Computed values

| Compound | Space group | System | Functional | Result |
|---|---|---|---|---|
| Sr2NBr | R3m, No. 160 | - | RS-DDH | computed smallest direct gap 3.368 eV |
| Li4CdN2 | R-3m, No. 166 | - | r²SCAN+D3(BJ) | computed smallest direct gap 1.773 eV |
| BaS2O6 | R3, No. 146 | at the lattice parameters of CaS2O6 | PBEsol+D3(BJ) | computed smallest direct gap 5.523 eV |
| Mg3Cd3Se5Te | P3m1, No. 156 | -0.8% [0001] uniaxial strain | HSE06 | computed smallest direct gap 1.408 eV; E_strain 0.313 meV atom⁻¹; tension-positive uniaxial stress -0.435 GPa |
| BaAl2Se4 | Ama2, No. 40 | - | revPBE0 | computed smallest direct gap 4.372 eV |
| InGaAl3P5 | Imm2, No. 44 | +0.5% (001) biaxial strain | HSE06 | computed smallest direct gap 2.285 eV |
| Na2PbCdCl6 | R3, No. 146 | - | GW (G0W0 from HSE06) | computed smallest direct gap 6.134 eV |
| Sn3Pb3S2Se4 | C2 | -1% biaxial strain in the (010) plane | HSE06 | computed smallest direct gap 0.258 eV |
| BaSrZrS4 | P21/m, No. 11 | at the lattice parameters of BaSrTiS4 | HSE06 | computed smallest direct gap 3.233 eV |
| Ba2SrS3 | P-3m1, No. 164 | - | r2SCAN | computed smallest direct gap 2.847 eV |
| GaAlPAs | R3m, No. 160 | at the lattice parameters of InAlPAs | HSE03 | computed smallest direct gap 1.225 eV |
| LaCu2BiO2Se2 | P4mm | +1% biaxial strain in the (100) plane | LC-ωPBE | computed smallest direct gap 5.369 eV |